[r²SCAN+rVV10] SiO2 (amorphous, free surface OH: 1.4 nm⁻²), etch step (*O)SiF3 + HF(g) → *OH + SiF4(g) (HF breaking the last Si-O back bond; once the site has reacted with 2 HF), at the Si that starts bonded to F at 1.56, F at 1.57, F at 1.58 and O at 1.59 Å, whose 1.59 Å bond breaks, 1.45 nm² cell (remark: one patch of a glass that a learned potential made; one site of one small amorphous model; the surface is metastable, as it has a lower form; charges from the smooth valence density): Bader charge QB (reacting O, TS) = -1.56 e, Bader charge QB (reacting Si, TS) = 3.30 e, Bader charge QB (reacting F, TS) = -0.78 e, Bader charge QB (reacting H, TS) = 0.70 e